Simulation summary

aqueous cleavage of the Si-P bond of SiH2(OH)-PH2 (a cluster model of phosphorus-doped silicon) by OH⁻ with N(CH3)4⁺, extra explicit H2O: 3, etchant: 1 mol/L, preassociated, mechanism: associative; ωB97M-V/SMD//B3LYP-D4 (remark: this method missed its lab check); Gibbs energy of the reactant complex relative to the separated reactants (25 °C) -19.8 kJ/mol; Gibbs energy of the first transition state relative to the separated reactants (Si-O forms and H transfer, 25 °C) 33.5 kJ/mol; Gibbs energy of the first intermediate relative to the separated reactants (adduct, 25 °C) -5.4 kJ/mol; Gibbs energy of the second intermediate relative to the separated reactants (with the bond broken and a new group on the center, 25 °C) -31.7 kJ/mol; Gibbs energy of the third transition state relative to the separated reactants (H transfer, 25 °C) -25.1 kJ/mol; Gibbs energy of the product complex relative to the separated reactants (25 °C) -85.6 kJ/mol
amorphous gallium zinc oxide with an atomic Ga:Zn ratio of 5:1, O atom (bonded to 2 Ga and 1 Zn at 1.80 to 1.93 Å), undefected host, quenched structure no. 6; LAK on r2SCAN geometries (remark: such values missed their lab check; a learned potential made the glass); quadrupole coupling C_Q of ¹⁷O 4.56 MHz
hydroxylated α-cristobalite SiO₂(101) with 4.9 single silanols per nm², reaction O-AlMe(OiPr)* + OH → O-Al(OH)(OiPr)* + Me (ligand's substitution by a radical; following O-H* + AlMe2(OiPr) → O-AlMe(OiPr)* + CH4; the grafted Al is bonded to one O and one OH of the surface), 1.63 nm² slab cell; transition-state theory on r2SCAN+rVV10 (remark: not checked against measurements; a barrierless path may exist; an electron probably moves on adsorption; the saddle may be that of another motion; the surface has already gained unpaired spins); log10 of the rate constant of crossing the barrier in s⁻¹ (from the adsorbed state, 100 °C) 7.5; log10 of the rate constant of crossing the barrier in s⁻¹ (from the adsorbed state, 200 °C) 8.6; log10 of the rate constant of crossing the barrier in s⁻¹ (from the adsorbed state, 300 °C) 9.3; log10 of the rate constant of crossing the barrier in s⁻¹ (from the adsorbed state, 400 °C) 9.8
amorphous gallium zinc oxide with an atomic Ga:Zn ratio of 1:2, O atom (neighbours Zn at 1.95 Å (which has 4 O), Zn at 1.98 Å (4 O), Zn at 2.01 Å (4 O), Zn at 2.02 Å (3 O); 3.26 Å from the defect) at an O vacancy (charge 0; the missing O was bonded to 4 Zn; nearest metals Zn at 1.5 Å, Zn at 1.6 Å, Zn at 1.9 Å, Zn at 2.2 Å and Zn at 3.1 Å); LAK ΔSCF on r2SCAN geometries (remark: not checked against measurements; a learned potential made the glass); core-level O 1s binding-energy shift (relative to its element's mean in the defect-free film) -0.30 eV
H abstraction from adsorbed Hacac, leaving acac* and H*, on the (110) surface of Al/Ru-terminated RuAl, Hacac: acetylacetone (enol), acac: acetylacetonate; rev-vdW-DF2 (remark: not checked against measurements); reaction energy (each species adsorbed separately) -0.79 eV
(001)-oriented polar orthorhombic HfO₂ (space group Pca2_1) between short-circuited titanium-terminated TiN(111) electrodes, 8 cation planes thick, rock-salt TiN strained to fit the film, abrupt single-domain model, polarization counted from cubic fluorite, with 1 O added for each outermost cation at its top interface, polarized toward the top interface; TASK on r2SCAN+rVV10 geometries (remark: not checked against measurements); out-of-plane electric field in the film (negative if it opposes the polarization) -2.1 MV/cm
gas-phase dissociative electron attachment e⁻ + SeCl(NEt2) → Se(NEt2) + Cl⁻; PBE0-D3(BJ)//ωB97X-D3(BJ) (remark: not checked against measurements); thermochemical threshold energy at 0 K -0.95 eV
Ni (bulk) (space group Fm-3m), etch reaction Ni(s) + 3 CO(g) → Ni(CO)3(g); RPBE//r2SCAN+rVV10 (remark: not checked against measurements); overall reaction energy per atom removed -1.59 eV
amorphous indium zinc oxide with an atomic In:Zn ratio of 1:3, O atom (neighbours Zn at 1.96 Å (which has 4 O), Zn at 1.97 Å (3 O), Zn at 2.06 Å (5 O), In at 2.18 Å (4 O); 2.49 Å from the defect) at an O vacancy holding one H (charge -1; as H on metal; the missing O was bonded to 1 In and 3 Zn; nearest metals In at 1.7 Å, Zn at 1.9 Å, Zn at 2.0 Å, Zn at 2.2 Å and Zn at 3.1 Å); DFT (r2SCAN) (remark: such values missed their lab check; a learned potential made the glass; it may ionize in a larger cell; metals trap two of the electrons, and in HSE06 such forms are almost never as stable as charge +1); quadrupole coupling C_Q of ¹⁷O 2.93 MHz; field-gradient asymmetry η 0.60
monoclinic HfO2 (space group P21/c), Lu on Hf's site next to Si on Hf's site, charge 0, spin 1/2, about C1 symmetry, nucleus: O with 3 Hf at 2.11 to 2.16 Å and 1 O at 2.12 Å, with the most spin; hybrid DFT (HSE06) (remark: a lower, rearranged state exists); principal ¹⁷O hyperfine value (smallest in size) 3.43 MHz; principal ¹⁷O hyperfine value (middle in size) 3.89 MHz; principal ¹⁷O hyperfine value (largest in size) -236 MHz; core-polarization part of the isotropic ¹⁷O hyperfine coupling 68.3 MHz
interstitial O atom near the interface of HfO₂ with GaN(0001), 1.0 Å into the amorphous HfO2 from interface 1, the Ga face, (0001), of GaN against HfO2, bonded to 2 Ga + 1 N at charge +2, bonded to 1 Ga + 2 Hf at charge -2, Fermi level at the VBM of GaN, against O2 molecules; HISS (remark: one site in one model; includes a wider rearrangement of the stack; the defect moves or rebonds away from this site; not converged with the cell's size; not checked against measurements); formation energy (charge -2) 3.10 eV
LaAlO₃ (amorphous), reaction La-O + CH3OH → La-OCH3 + H-O of one molecule with one La-O bond, at one representative 2.33 Å La–O bond, attacked La coordinated by 7 O, leaving O by 1 Al and 2 La at 98° and 131° to that bond; rev-vdW-DF2 on r2SCAN+rVV10 geometries (remark: not checked against measurements; a learned potential made the glass; other bonds change too; the search is unsure in glasses with a metal; includes a lasting rearrangement of the glass); energy of the molecule beside the bond before it reacts (relative to the free gas and the empty glass) 1.01 eV
otherwise adsorbate-free GaSb(110) surface, reaction C2H5* + H* → C2H6(g) (recombinative desorption) at two bonded surface atoms (Ga-C2H5 and Sb-H), 1.58 nm² slab cell; ωB97M-V//r2SCAN+rVV10 (remark: r2SCAN+rVV10 missed its lab check on barriers); activation barrier 1.56 eV; reverse barrier (from the adsorbed products) 2.10 eV
a-Ga₂O₃, Ga atom (neighbours O at 1.95, 2.01, 2.01, 2.02 and 2.34 Å; H at 1.54 Å; nearest metal Ga at 2.94 Å; 1.54 Å from the defect) at an O vacancy holding one H (charge -1; as H on metal; the missing O was bonded to 3 Ga; nearest metals Ga at 1.7 Å, Ga at 1.7 Å, Ga at 2.0 Å, Ga at 3.3 Å and Ga at 3.3 Å); r2SCAN ΔSCF (remark: not checked against measurements; a learned potential made the glass; metals trap two of the electrons; without the cell's charged background, about 0.2 eV higher per unit of positive charge); core-level Ga 2p binding-energy shift (relative to its element's mean in the defect-free film) -0.62 eV
reaction Ir(EtCp)(cod)* → Ir(cyclo[CCH2CH2CHCHCH2CH2CH])(EtCp)* + H* on Ir(211) precovered with 5.5 H per nm², 1.82 nm² cell, cod: 1,5-cyclooctadiene; harmonic transition-state theory on RPBE//rev-vdW-DF2 (remark: the barrier may be far too high, as the path may not begin at the reactant's lowest pose; any barrier to entering the layer is left out; may be too fast, as any rise to the separated fragments isn't counted); log10 of the reaction probability per collision from the gas (300 °C, if the layer doesn't block it) -20.0
NbBr₅* dissociation to NbBr₄* + Br* on the (101̄2) face of Si-terminated NbSi₂ carrying 6.5 CH₃ per nm², simulation cell of 1.53 nm² in the surface plane; harmonic transition-state theory on RPBE//rev-vdW-DF2 (remark: the surface itself rearranges; includes a transfer of charge that depends on the cell, and is probably overstated; it may split as it lands; the barrier may be far too high, as the path may not begin at the reactant's lowest pose; the layer rearranges into a higher form than its reference, and a lower one may exist; may include a further rebuilding of the surface; only an estimate, as no saddle converged; may be too fast, as any rise to the separated fragments isn't counted); log10 of the forward rate constant in s⁻¹ (200 °C) -22.9; log10 of the forward rate constant in s⁻¹ (300 °C) -17.2; log10 of the forward rate constant in s⁻¹ (400 °C) -13.1
decomposition of Al(CH₃)₂Cl* to Al(CH₃)₂* + Cl* over Al/Ni-terminated NiAl(110) in the presence of coadsorbed CH₃ (7.5 nm⁻²), simulation cell of 0.94 nm² in the surface plane; RPBE//rev-vdW-DF2 (remark: the layer has a lower arrangement that the search missed; the barrier may be far too high, as the path may not begin at the reactant's lowest pose; the layer rearranges into a higher form than its reference, and a lower one may exist; it binds differently on the clean surface); energy of the transition state less that on the clean surface, both relative to the gas 1.87 eV
W (space group Im-3m), (533) surface, unreconstructed, vicinal to (211); RPBE on rescaled PBEsol geometries (remark: not checked against measurements); surface energy 3.37 J/m² [expt.: W (Im-3m): mean surface energy = 2.8 J/m² (solid-vapor surface)]
Al₇BN₈ (space group Cm), interstitial Cr atom (Crᵢ), chemically ordered alloy; hybrid DFT (HSE06) (remark: a lower state may be missing; less sure for a partly filled d or f shell; the host's gap may be too narrow; this method missed its lab check); transition level above valence band (+3/+1) 2.10 eV; transition level below conduction band (+3/+1) 2.94 eV; transition level above valence band (+1/0) 3.22 eV; transition level below conduction band (+1/0) 1.83 eV; transition level above valence band (0/-1) 3.59 eV; transition level below conduction band (0/-1) 1.46 eV
amorphous oxide with a metal composition of In:Ga:Zn = 10:1:1, In atom (bonded to 6 O; 3.80 Å from the defect) at an O vacancy holding one H (charge +1; as H on metal; the missing O was bonded to 4 In; nearest metals In at 2.1 Å, In at 2.1 Å, In at 2.5 Å, In at 2.9 Å and Zn at 3.7 Å); DFT (r2SCAN) (remark: not checked against measurements; a learned potential made the glass; without the cell's charged background, about 0.2 eV higher per unit of positive charge; with the core hole its sign may differ); initial-state In 1s binding-energy shift (relative to its element's mean in the defect-free film) -0.06 eV; initial-state In 1s binding-energy shift (relative to the same atom without the defect) 0.07 eV
one N atom replacing one O atom in a-InGaZnO₄, site of an O atom bonded in the pristine cell to Ga at 1.92 Å, Zn at 2.00 Å, Ga at 2.11 Å, In at 2.25 Å; DFT (r2SCAN) (remark: a learned potential made the glass; not checked against measurements, and a related check on crystals missed; a single hole may be bound too weakly; one site in one model); transition level below conduction band (+1/0) 0.70 eV; transition level above valence band (+1/0) 0.60 eV
gas-phase oxidative addition Ru(acac)2(CO) + HI → RuH(acac)2I(CO), acac: acetylacetonate; transition-state theory with Eckart tunneling on ωB97M-V//ωB97X-D3(BJ) (remark: this method missed its lab check on rates; may be far slower at low pressure); log10 of the rate constant in cm³ molecule⁻¹ s⁻¹ (100 °C, high-pressure limit) -17.4; log10 of the rate constant in cm³ molecule⁻¹ s⁻¹ (200 °C, high-pressure limit) -16.6; log10 of the rate constant in cm³ molecule⁻¹ s⁻¹ (300 °C, high-pressure limit) -16.1; log10 of the rate constant in cm³ molecule⁻¹ s⁻¹ (400 °C, high-pressure limit) -15.7
CH₃ on the (101̄5) surface of ruthenium precovered with 5.9 C₂H₅ species per nm², simulation cell of 1.35 nm² in the surface plane; r2SCAN+rVV10//rev-vdW-DF2 (remark: the same calculation in rev-vdW-DF2 missed its lab check on clean surfaces; the layer rearranges into a higher form than its reference, and a lower one may exist; the layer has a lower arrangement that the search missed; the search may have missed a lower arrangement of the layer); adsorption energy (negative if bound) -1.71 eV; change in adsorption energy from the clean surface (positive if weaker) 0.89 eV
adlayer of HfCp on Si-terminated HfSi(210) (axes b < c < a), simulation cell of 2.14 nm² in the surface plane; rev-vdW-DF2 (remark: not checked against measurements; at best metastable in rev-vdW-DF2; a forced packing, past saturation); mean formation energy per adsorbate (5.6 per nm², against Hf(s), CH4(g) and H2(g)) 5.36 eV
gallium(III) nitride (GaN), defect pair of Ga-site In and Ga-site Mn (In_{Ga}–Mn_{Ga}), charge +2, spin 1, about C1 symmetry, nucleus: Ga with 4 N at 1.92 to 2.04 Å, 3.19 Å from the atom with the most spin; DD-PBE0 on HSE06 geometries; quadrupole coupling eQVzz/h of ⁶⁹Ga 29.0 MHz; net spin on the atom (in its Voronoi cell) 0.008 electrons
ordered Hf₀.₅Zr₀.₅O₂ (space group Pc), Hf-site Co (Co_{Hf}), polar orthorhombic phase, Hf and Zr in alternate (001) planes, charge 0, spin 5/2, about C1 symmetry, nucleus: Zr with 7 O at 2.05 to 2.29 Å, 3.65 Å from the atom with the most spin; PBEsol on HSE06 geometries (remark: not checked against measurements; a lower, rearranged state exists); quadrupole coupling eQVzz/h of ⁹¹Zr 20.5 MHz
the gas-phase ligand exchange MoO2(CH3)Br + Al(CH3)3 → MoO2(CH3)2 + Al(CH3)2Br; transition-state theory with Eckart tunneling on ωB97M-V//ωB97X-D3(BJ) (remark: not checked against measurements; a lower saddle may exist; overstated, as the saddle lies below the reactants); log10 of the reaction probability per collision (100 °C, high-pressure limit) -0.8; log10 of the reaction probability per collision (200 °C, high-pressure limit) -2.1; log10 of the reaction probability per collision (300 °C, high-pressure limit) -2.9; log10 of the reaction probability per collision (400 °C, high-pressure limit) -3.4
bixbyite indium(III) oxide, defect pair of an interstitial H atom and interstitial O (Hᵢ–Oᵢ), spin magnetic moments of 0 and 1 μB in charge states +1 and 0, respectively, metastable in charge state +1; hybrid DFT (HSE06) (remark: a lower electronic state was found; one charge is never the lowest (negative U); one vibration describes it poorly; such barriers missed their lab check, and real ones can be far lower); classical capture barrier from the configuration-coordinate curves (electron capture at charge +1) 0.82 eV
TiSi₂O₆ (amorphous), one Kr atom, min.-energy site, 1 cell, d(center–nearest atom) = 3.07 Å in pristine glass, min. contact d(Kr···O) = 3.17 Å; r2SCAN+rVV10 (remark: not checked against measurements; a learned potential made the glass); solution energy (from the free gas, negative if bound) -0.28 eV; zero-point correction to the solution energy 0.01 eV
amorphous In-Ga-Zn oxide (In:Ga:Zn = 1:3:2), O atom (neighbours Ga at 1.82 Å (which has 4 O), Zn at 2.04 Å (4 O), In at 2.07 Å (5 O)), defect-free, quenched sample 7, 1 eV broadening, energy scale calibrated to ZnO's measured peak; r2SCAN with a full core hole (remark: such values missed their lab check; a learned potential made the glass); onset of the O K-edge absorption (where the cross-section reaches 0.25 Mb) 531.67 eV; centroid of the O K-edge absorption (over 528 to 548 eV) 538.60 eV; peak energy of the O K-edge absorption (1st of 4 peaks) 533.2 eV; peak energy of the O K-edge absorption (2nd of 4 peaks) 537.1 eV; peak energy of the O K-edge absorption (3rd of 4 peaks) 539.7 eV; peak energy of the O K-edge absorption (4th of 4 peaks) 546.4 eV
SiHCl₂* on Si-terminated IrSi(011) (b < a < c) at a preadsorbed F coverage of 10.2 nm⁻², simulation cell of 1.57 nm² in the surface plane; rev-vdW-DF2 (remark: the surface itself rearranges; the layer rearranges into a lower form than its reference; the layer has a lower arrangement that the search missed; the search may have missed a lower arrangement of the layer; may include a further rebuilding of the surface); net Bader charge on the adsorbate 0.63 e; work function change on adsorption -0.19 eV; highest harmonic wavenumber of the adsorbate 1994 cm-1
reaction [Mn(C₅H₇O₂)(H₂O)₄]⁺ ⇌ [Mn(C₅H₇O₂)(OH)(H₂O)₂] + H₂O + H⁺ in aqueous solution, ligand, in any protonation state: acetylacetonate; LC-ωPBE-D3(BJ)/SMD//B3LYP-D4 with no outer waters and a literature proton hydration energy (remark: the same calculation in ωB97M-V/SMD missed its lab check; the method's mean absolute error on like measurements is 4.1 log units); pKa at 25 °C 12.9